* CaY2Te4 (space group No. 166): r2SCAN+rVV10 bulk modulus K 29 GPa
* Cd3Te2Cl2 (space group No. 15): r2SCAN+rVV10 heat of formation -0.88 eV per atom
* Hf4ZrNi15 (space group No. 123), C interstitial: DFT-r2SCAN binding energy (BE) of one additional C atom -1.11 eV, ΔV_rel(C_i) 5.4 Å^3, change in total magnetization of the cell upon insertion of one C atom 0.00 μB
* Ba3PtO4 (space group No. 25): HSEsol heat of formation -2.26 eV per atom
* germanium disulphide-II: DFT-HSE06 calculated minimum direct band gap 3.83 eV, calculated band gap with SOC 3.57 eV [lab value: GeS2 (amorphous): optical gap 3.07 eV (298 K, Tauc gap)]
* PaHfC2 (space group No. 166): DFT-r2SCAN atomic volume 14.5 Å^3/atom
* BaMn15S16 (space group No. 8): DFT-r2SCAN calculated E_g 2.30 eV
* Ni2SbTe2 (space group P63/mmc): DFT-r2SCAN shear modulus 18 GPa, Young's modulus E 48 GPa
* FePd6 (space group C2/m): DFT-r2SCAN site magnetic moment (max.) 3.59 μB, saturation magnetic polarisation J_s 0.62 T, absolute spin polarisation at the Fermi level 61 %
* YCu2 (space group No. 191), (10-11) face: DFT-r2SCAN adsorption energy of intact CH4 (r²SCAN) -0.16 eV
* Zr2AlN MAX phase: DFT-r2SCAN atomic volume 16.4 Å^3/atom
* NaSr4GaAs2Te3 (space group No. 14), (001) face: DFT-r2SCAN surface energy γ 0.39 J/m2
* cobalt diboride (space group No. 11), no spin: DFT-r2SCAN atomic volume 7.7 Å^3/atom
* BaYCuTe2Se (space group No. 63): r2SCAN+rVV10 bulk modulus K 48 GPa
* NbV3Re4 (space group I4/mmm), (101) surface: DFT-r2SCAN surface energy γ 3.57 J/m2
* Sr2AgGe3(PO4)6 (space group No. 1): r2SCANh crystallographic density D_x 4.07 g/cm3, energy relative to competing phases 36 meV/atom
* Ag3NbS4 (space group No. 31): DFT-r2SCAN crystallographic density D_x 4.83 g/cm3, energy relative to competing phases 9 meV/atom, E_coh 3.91 eV per atom
* Ru4ZnSi3 (space group Im-3m): DFT-r2SCAN atomic volume 12.5 Å^3/atom
* Sr2NiIrO6 (space group P21/c): r2SCAN+U bulk modulus K 151 GPa
* Na2LiBa4AgTe4F4 (space group No. 115): r2SCAN+rVV10 crystallographic density D_x 5.24 g/cm3, energy relative to competing phases 22 meV/atom, E_coh 4.32 eV per atom
* Rh3RuO6 (space group No. 146): DFT-r2SCAN crystallographic density D_x 7.92 g/cm3, energy relative to competing phases 76 meV/atom, E_coh 4.85 eV per atom
* Cs2Zn3S4 (space group Ibam), (001) surface: DFT-r2SCAN surface energy γ 0.28 J/m2
* RbIr2B2 (space group I4/mmm): r2SCAN+rVV10 total magnetic moment per atom 0.00 μ_B/atom
* CuTi35N36 (space group No. 123): DFT-r2SCAN atomic volume 9.5 Å^3/atom